Simulation summary

When a Si atom (bonded to 1 H at 1.74 Å and 3 C at 1.83 to 1.90 Å; bonded to the added H; 0.4 Å into the 4H-SiC from the interface) at interstitial H (charge +1; 2.1 Å into the 4H-SiC from the interface) in a stack of SiO2 on (1-100) 4H-SiC is calculated with HSE (remark: one small model of the interface), the IAO-derived net atomic charge q(Si) in the ground state is 1.19 e.